DFT results

Hf3Nb2Mo3C4 in No. 156
functional: DFT-PBEsol
DOS near EF (about ±0.4 eV): 0.701 states/eV per atom

Ca2Pt7CuP3 in No. 119, neutral V_Pt defect (site 2 of 4), 26-atom cell
functional: hybrid DFT (HSE06)
DOS near EF (about ±0.4 eV): 0.312 states/eV per atom